Calculated properties

* Cu2BeBr4 (I-42m): GFN1-xTB (tight binding) minimum optical phonon frequency ω_min at the Γ point (imaginary modes negative) 54.59 cm-1
* PbSn3Co2 (Fmm2): DFT-LDA minimum optical phonon frequency ω_min at the Γ point (imaginary modes negative) 91.47 cm-1
* Ti2W (I4/mmm): vdW-DF2 minimum optical phonon frequency ω_min at the Γ point (imaginary modes negative) 158.6 cm-1
* CuAcSeO6 (P312): r²SCAN minimum optical phonon frequency ω_min at the Γ point (imaginary modes negative) 103.1 cm-1
* MgLu2Zn (P4/mmm), on the lattice of MgLa2Zn: vdW-DF2 minimum optical phonon frequency ω_min at the Γ point (imaginary modes negative) 47.62 cm-1
* Sn2InLiO6 (R3): r²SCAN minimum optical phonon frequency ω_min at the Γ point (imaginary modes negative) 148.9 cm-1, average high-frequency dielectric constant 4.083, long-wavelength refractive index n∞ averaged over polarisation directions 2.021, linear birefringence (e-ray index minus o-ray index) -0.026
* Tl2Fr2I3Br (Pm): HSE minimum optical phonon frequency ω_min at the Γ point (imaginary modes negative) 12.27 cm-1
* CoCrNb (Imma), at a pressure of 3 GPa: HSE minimum optical phonon frequency ω_min at the Γ point (imaginary modes negative) -135.3 cm-1
* Ga2In3P4As (Imm2): SevenNet-0 (machine-learned potential) minimum optical phonon frequency ω_min at the Γ point (imaginary modes negative) 48.54 cm-1
* HfNi6Sb (P4/mmm): GGA-PBEsol minimum optical phonon frequency ω_min at the Γ point (imaginary modes negative) 114.3 cm-1, ρab (phonon-limited, 300 K) 24.49 μΩ cm, c-axis electron-phonon resistivity at room temperature 48.50 μΩ cm, e-ph coupling constant 0.170, electronic MFP λe (T = 300 K) 8.944 nm
* PtHf2S2Se4 (P3m1): rVV10 minimum optical phonon frequency ω_min at the Γ point (imaginary modes negative) 20.08 cm-1
* AuNi4 (C2/m): GGA-PBEsol (remark: doubtful: it relaxed to a cell whose proportions differ from the given one's by over 8%) minimum optical phonon frequency ω_min at the Γ point (imaginary modes negative) 58.63 cm-1
* tetragonal silver cadmium iodide (I-42m), biaxially strained by +1.2% in the (100) plane: r²SCAN minimum optical phonon frequency ω_min at the Γ point (imaginary modes negative) 28.42 cm-1, average high-frequency dielectric constant 4.282, long-wavelength refractive index n∞ averaged over polarisation directions 2.069
* RbCdTlCl6 (P312): PET-MAD-S 1.6 (machine-learned potential) minimum optical phonon frequency ω_min at the Γ point (imaginary modes negative) 48.55 cm-1
* copper germanium telluride (Cu2GeTe3) (Imm2), -0.75% uniaxial deformation along [001]: r²SCAN minimum optical phonon frequency ω_min at the Γ point (imaginary modes negative) 48.57 cm-1
* InScSe2 (P6_3/mmc), biaxially strained by -1% in the (0001) plane: PET-OMat-S (machine-learned potential) minimum optical phonon frequency ω_min at the Γ point (imaginary modes negative) 35.74 cm-1
* Ga5P4As (I-4): PET-OMat-S (machine-learned potential) minimum optical phonon frequency ω_min at the Γ point (imaginary modes negative) 102.5 cm-1, mean κ_lat (T = 300 K) 40.24 W/m-K, κL (⊥ c, 300 K) 40.21 W/m-K, c-axis lattice thermal conductivity at room temperature 40.31 W/m-K, isotopically pure lattice thermal conductivity κ_pure at room temperature, averaged over x, y and z 41.85 W/m-K
* Sn2Ca6O (Fm-3m): SG4 minimum optical phonon frequency ω_min at the Γ point (imaginary modes negative) 39.89 cm-1
* Lu3MgO (Pmmm): HSE minimum optical phonon frequency ω_min at the Γ point (imaginary modes negative) 72.34 cm-1
* Zn2Hg2MgTe5 (R3m): PET-MAD-S 1.6 (machine-learned potential) minimum optical phonon frequency ω_min at the Γ point (imaginary modes negative) 19.57 cm-1
* Ga2Ni4LaY (P-6m2): GGA-PBEsol minimum optical phonon frequency ω_min at the Γ point (imaginary modes negative) 62.98 cm-1, ρab (phonon-limited, 300 K) 16.79 μΩ cm, c-axis electron-phonon resistivity at room temperature 45.39 μΩ cm, e-ph coupling constant 0.383, electronic MFP λe (T = 300 K) 5.737 nm
* KRb2I3 (P-3m1): r²SCAN minimum optical phonon frequency ω_min at the Γ point (imaginary modes negative) 39.83 cm-1
* CoCaS2O8 (C2/m): r²SCAN minimum optical phonon frequency ω_min at the Γ point (imaginary modes negative) -44.05 cm-1
* CaMoO4 (P21/c): r²SCAN minimum optical phonon frequency ω_min at the Γ point (imaginary modes negative) 12.06 cm-1
* Ir2CaBaGe6 (Amm2): GGA-PBEsol minimum optical phonon frequency ω_min at the Γ point (imaginary modes negative) 77.19 cm-1
* BAl3P3As (Pmm2): GFN1-xTB (tight binding) minimum optical phonon frequency ω_min at the Γ point (imaginary modes negative) 55.58 cm-1
* strontium selenate (SrSeO4) (I4_1/a), biaxially strained by -0.75% in the (001) plane: GGA-PBEsol minimum optical phonon frequency ω_min at the Γ point (imaginary modes negative) 102.2 cm-1, average high-frequency dielectric constant 3.217, long-wavelength refractive index n∞ averaged over polarisation directions 1.794, linear birefringence (e-ray index minus o-ray index) -0.015
* ZnCa2O3 (P-3m1): r2SCAN+D4 minimum optical phonon frequency ω_min at the Γ point (imaginary modes negative) 87.91 cm-1, average high-frequency dielectric constant 3.924, long-wavelength refractive index n∞ averaged over polarisation directions 1.981, linear birefringence (e-ray index minus o-ray index) -0.040
* RuTa2Ti (F-43m), at a pressure of 9 GPa: r²SCAN minimum optical phonon frequency ω_min at the Γ point (imaginary modes negative) 177.6 cm-1
* Zr4CN (Cmmm): GGA-PBEsol minimum optical phonon frequency ω_min at the Γ point (imaginary modes negative) 60.14 cm-1
* CdNiBa2 (R3m): HSE minimum optical phonon frequency ω_min at the Γ point (imaginary modes negative) 44.08 cm-1
* NbTiSe4 (P2/m), biaxially strained by +1% in the (001) plane: r2SCAN+D3(BJ) minimum optical phonon frequency ω_min at the Γ point (imaginary modes negative) 101.6 cm-1